DFT results

Task: estimate the HSE06 hybrid DFT result for LiNiO6I [P312].
Answer: electron effective mass 2.17 m_0

Q: What does MACE-MPA-0 (machine-learned potential) give for Hf4ZnC3 [P63/mmc]?
A: The lowest zone-centre optic mode frequency (negative when imaginary) is 29.83 1/cm.

Q: What does N12 give for Zr3AlC [Pm-3m, #221] (biaxial ε∥ = -1%, (001) plane)?
A: The near-Fermi-level density of states (DOS, window half-width ≈ 0.2 eV) is 0.418 states/eV per atom, the total energy per atom referenced to zero strain is 4.302 meV/atom and the average in-plane normal stress (+ tensile, − compressive) is -3.600 GPa.

Q: What does MACE-MPA-0 (machine-learned potential) give for GaFeTa2O8 [Cm, #8]?
A: The cell volume per atom is 13.1 Å^3/atom.

Task: estimate the DFT (PBEsol) result for PdPt2Ni8 [C2/m, #12].
Answer: cell volume per atom 11.7 Å^3/atom

Task: estimate the DFT (PBEsol) result for Rb3KZn2Pb2 [Pm, #6] (biaxial ε∥ = -0.75%, (001) plane).
Answer: total energy per atom referenced to zero strain 0.205 meV/atom and average in-plane normal stress (+ tensile, − compressive) -0.088 GPa

Q: What does SOGGA11 give for Ni6Ag2SnPb11 [Pm]?
A: The calculated band gap is 0.00 eV.

Task: estimate the PET-OMat-S (machine-learned potential) result for HoAl2 [Fd-3m] (+2.4% uniaxial strain along [001]) (remark: not the ground state).
Answer: total energy per atom referenced to zero strain 5.367 meV/atom and σ (uniaxial, tension positive) 3.491 GPa

Q: What does DFT (PBEsol) give for TiAg2Al [Fm-3m, #225]?
A: The formation energy from the elements is -0.12 eV atom⁻¹.

Q: What does MS1 give for Ca2Cu2ZnO2S2 [I4/mmm] (+3% biaxial strain in the (100) plane, other dimensions held)?
A: The calculated direct band gap is 1.118 eV.

Q: What does PET-OMat-S (machine-learned potential) give for WFe2AuN [P4/mmm, #123] (remark: not the ground state; without LO-TO splitting)?
A: The highest Γ-point phonon frequency is 601 1/cm.

Task: estimate the SCAN+rVV10 result for BiNi2GaO6 [R3, #146] (remark: doubtful).
Answer: largest on-site spin moment 1.495 μB